tetragonal AlAg2MgBa (I-4m2) by hybrid DFT (HSE06) → average volume per atom 25.6 Å^3/atom
rhombohedral Al4CdAs4S (R3m), +0.75% (0001) biaxial strain by DFT (r2SCAN) → average volume per atom 23.5 Å^3/atom
tetragonal AlPdMg4 (I422) by DFT (r2SCAN) → N(E) within ~0.2 eV of E_F 0.301 states/eV per atom
hexagonal Al3NiZnIrZr3 (P-6) by SOGGA → computed bandgap energy 0.00 eV
tetragonal AgPtMg6 (I4/mmm) by BLYP → N(E) within ~0.2 eV of E_F 0.308 states/eV per atom
tetragonal Ta2ScLuO8 (I-4m2) by hybrid DFT (HSE06) → computed bandgap energy 5.75 eV
tetragonal Mn3V2Ti (P4/mmm) by DFT (r2SCAN) (remark: doubtful) → lowest q = 0 optical phonon frequency ν_opt (minus sign if imaginary) 127.5 cm⁻¹
rhombohedral RuFrF6 (R-3) by MS-PBEl → magnetization M 0.38 μB/atom
rhombohedral PbMnO3 (R-3) by PET-OMat-S (machine-learned potential) (remark: without LO-TO splitting) → highest Γ-point phonon frequency 648 cm⁻¹
orthorhombic Ba2Zn2SiPb (Amm2) by HISS → computed bandgap energy 0.00 eV
tetragonal Ni8Ru (I4/mmm) by DFT-LDA → magnetization M 0.55 μB/atom
hexagonal Cu3BaB2 (P6/mmm) by DFT-LDA (remark: doubtful: it includes the strain energy of another functional's geometry) → heat of formation 0.31 eV/atom
monoclinic Mg2Ca2Sr2AsP3 (Cm), shear strain of +2.25% between the [001] and [010] directions by DFT (PBEsol) → energy relative to the unstrained structure 1.541 meV atom⁻¹, shearing stress 0.895 GPa
cubic AlIrMoW (F-43m) by MACE-MPA-0 (machine-learned potential) → Voigt–Reuss–Hill shear modulus 82.40 GPa, isotropic Young's modulus in the Voigt–Reuss–Hill (VRH) scheme 227.2 GPa, second-order elastic constant C11 402.4 GPa, second-order elastic constant C12 265.9 GPa, second-order elastic constant C44 93.48 GPa, VRH Poisson's ratio 0.378
NaCl-type scandium monoselenide, +2% (001) biaxial strain by HSE12s → lowest q = 0 optical phonon frequency ν_opt (minus sign if imaginary) 218.4 cm⁻¹
cubic MoKCs2I6 (Fm-3m) by PBEsol+DMFT → highest long-lived on-site d-electron moment in the paramagnetic (PM) phase 2.929 Bohr magnetons, maximum short-time (τ = 0) d-shell moment 3.147 Bohr magnetons